Calculated properties

Q: What does the study of doping limits (r²SCAN, against HSE06's band edges) give for AgScS2 in P3m1?
A: The depth of the n-type pinning level below the bottom of the conduction band is 1.29 eV.